Li2RhCd [F-43m] by r²SCAN => density 6.22 g/cm³, cohesive energy 2.62 eV/atom, states at Fermi level 0.24 per eV per atom
cubic Pa₃Ni₂₀B₆ [Fm-3m, #225] by r²SCAN => density 10.30 g/cm³, energy above competing phases 5 meV/atom, cohesive energy 5.54 eV/atom, states at Fermi level 0.61 per eV per atom
monoclinic CrNp₂VO₆ [P2₁/c, #14] by r²SCAN => density 9.58 g/cm³, energy above competing phases -1 meV/atom, cohesive energy 6.47 eV/atom
trigonal Lu₃MgH₆ [P-3m1, #164] by r²SCAN => density 7.81 g/cm³, energy above competing phases 37 meV/atom, cohesive energy 3.52 eV/atom, states at Fermi level 0.18 per eV per atom
tetragonal TiFe₅Si₂ [I4₁/amd, #141] by PBE => density 7.11 g/cm³, energy above competing phases 25 meV/atom, cohesive energy 5.35 eV/atom, states at Fermi level 0.60 per eV per atom
orthorhombic NiVO₃ [Cmcm, #63] by r2SCAN+U => density 3.82 g/cm³, energy above competing phases 61 meV/atom
hexagonal K₂NaBi [P6₃/mmc, #194] by PBE => density 3.15 g/cm³, energy above competing phases -14 meV/atom, cohesive energy 1.74 eV/atom, states at Fermi level 0.012 per eV per atom
monoclinic Cs₂C₃O₇ [P2₁, #4] by r²SCAN => density 3.04 g/cm³, cohesive energy 5.31 eV/atom
Y3Au7In2 [P-3m1] by r²SCAN => density 12.55 g/cm³, cohesive energy 4.18 eV/atom, states at Fermi level 0.42 per eV per atom
A15 V3Ga [Pm-3n] by PBEsol => density 7.02 g/cm³, states at Fermi level 2.04 per eV per atom [observed: density 6.6 g/cm³ (A15 (Cr3Si type))]
orthorhombic Na₂BN₂ [Immm, #71] by r²SCAN => density 1.58 g/cm³, energy above competing phases 347 meV/atom, cohesive energy 3.94 eV/atom
hexagonal TlMgVO₄ [P6₃, #173] by r²SCAN => density 4.72 g/cm³, energy above competing phases 28 meV/atom, cohesive energy 5.20 eV/atom
phase III Na₂SO₄ by PBE => density 2.58 g/cm³, energy above competing phases -125 meV/atom, cohesive energy 4.32 eV/atom [observed: density 2.697 g/cm³ (III, 298 K); Na2SO4 (Fddd): cohesive energy 2877.2 kJ/mol (enthalpy of atomisation at 298 K)]
orthorhombic KIrO₃ [Cmcm, #63] by r²SCAN => density 7.17 g/cm³, energy above competing phases 23 meV/atom, cohesive energy 4.50 eV/atom [observed: KIrO3 (KSbO3 type, Pn-3): density 6.5 g/cm³]
alpha-LiAlO₂ [R-3m, #166] by r2SCAN+rVV10 => density 3.45 g/cm³, energy above competing phases -89 meV/atom, cohesive energy 5.78 eV/atom [observed: density 3.4 g/cm³ (α, theoretical density)]
orthorhombic Li₂MnGeO₄ [Pmn2₁, #31] by r²SCAN => density 3.85 g/cm³, energy above competing phases -12 meV/atom, cohesive energy 4.80 eV/atom
Ac2TeI2 [R-3m] by PBE => density 6.04 g/cm³, energy above competing phases -5 meV/atom, cohesive energy 3.93 eV/atom, states at Fermi level 0.43 per eV per atom
RbAuTe [P63/mmc] by HSEsol => density 6.93 g/cm³, energy above competing phases -61 meV/atom
orthorhombic Na₂CdS₂ [Pbcn, #60] by r2SCAN+rVV10 => density 3.16 g/cm³, energy above competing phases 30 meV/atom, cohesive energy 3.03 eV/atom
tetragonal EuPdSi [I4₁md, #109] by r²SCAN => density 7.30 g/cm³, energy above competing phases 36 meV/atom, cohesive energy 4.47 eV/atom, states at Fermi level 0.83 per eV per atom
Ti2FeRhSb2 [R3m] by r²SCAN => density 7.48 g/cm³, energy above competing phases 21 meV/atom, cohesive energy 4.73 eV/atom, states at Fermi level 0.34 per eV per atom
rhombohedral MgAl₂S₄ [R-3m, #166] by r²SCAN => density 2.32 g/cm³, cohesive energy 4.33 eV/atom
cubic Li₂AuGe [F-43m, #216] by r²SCAN => density 7.99 g/cm³, energy above competing phases -42 meV/atom, cohesive energy 3.11 eV/atom, states at Fermi level 0.25 per eV per atom
monoclinic Na₇Fe₃O₁₀ [C2/m, #12] by r2SCAN+U => density 3.71 g/cm³